[r2SCAN meta-GGA] AcAg2O4 (C2/c): nearest neighbours (Ag–O) = 2.01 Å, nearest neighbours (Ac–O) = 2.61 Å
[r2SCAN meta-GGA] Ag2BaMg3 (P6/mmm): nearest neighbours (Mg–Ag) = 2.90 Å, nearest neighbours (Ba–Ag) = 3.45 Å
[r²SCAN+rVV10] YZrBi (I4/mmm): nearest neighbours (Zr–Zr) = 3.05 Å, nearest neighbours (Y–Bi) = 3.13 Å, nearest neighbours (Zr–Bi) = 3.13 Å
[r2SCAN meta-GGA] Ti3V3Pd2 (R32): nearest neighbours (Ti–V) = 2.47 Å, nearest neighbours (Ti–Pd) = 2.75 Å
[r2SCAN meta-GGA] BiF6Fr3 (P2_1/c): nearest neighbours (Bi–F) = 2.27 Å, nearest neighbours (Fr–F) = 2.96 Å
[r2SCAN meta-GGA] ZnSnF6 (Fm-3m): nearest neighbours (Sn–F) = 1.97 Å, nearest neighbours (Zn–F) = 2.01 Å
[r²SCAN+rVV10] Cl4PbPd (I-4m2): nearest neighbours (Pd–Cl) = 2.31 Å, nearest neighbours (Pb–Cl) = 3.00 Å
[r2SCAN meta-GGA] Ni2Sc2Zn3 (C2/m): nearest neighbours (Ni–Zn) = 2.44 Å, nearest neighbours (Sc–Ni) = 2.67 Å
[r2SCAN meta-GGA] Fe5Ge (Cmmm): nearest neighbours (Fe–Fe) = 2.48 Å, nearest neighbours (Fe–Ge) = 2.52 Å
[r2SCAN meta-GGA] CaCe3P4 (Cmmm): nearest neighbours (Ce–P) = 2.89 Å, nearest neighbours (Ca–P) = 2.97 Å
[r2SCAN meta-GGA] Au2InSr3 (P4/mmm): nearest neighbours (Sr–Au) = 3.30 Å, nearest neighbours (Sr–In) = 3.51 Å
[r2SCAN meta-GGA] O14P4Sn3Zn (P2_1/c): nearest neighbours (P–O) = 1.50 Å, nearest neighbours (Zn–O) = 1.87 Å, nearest neighbours (Sn–O) = 2.08 Å